a lone Pd adatom at a square-microfaceted A step on Ag(111) was studied in transition-state theory on PBEsol with r2SCAN+rVV10's prefactor (remark: the same calculation in r2SCAN+rVV10 missed its lab check on barriers; the prefactor is assumed, and may be tenfold off), where its interlayer mass-transport rate per path, exchange mechanism, downward, at 25 °C equals 4.9e+08 s⁻¹, its interlayer mass-transport rate per path, exchange mechanism, downward, at 100 °C equals 2.6e+09 s⁻¹, its interlayer mass-transport rate per path, exchange mechanism, downward, at 250 °C equals 1.7e+10 s⁻¹ and its interlayer mass-transport rate per path, exchange mechanism, downward, at 400 °C equals 5e+10 s⁻¹.

Within transition-state theory on RPBE with r2SCAN+rVV10's prefactor, a lone Pt adatom at a square-microfaceted A step on Cu(111) (remark: the same calculation in r2SCAN+rVV10 missed its lab check on barriers; the adatom is metastable, as it's lower once it enters or rearranges the surface; the prefactor is assumed, and may be tenfold off) is found to have an interlayer mass-transport rate per path, exchange mechanism, downward, at 25 °C of 8.1e+09 s⁻¹ and an interlayer mass-transport rate per path, exchange mechanism, downward, at 100 °C of 2.3e+10 s⁻¹.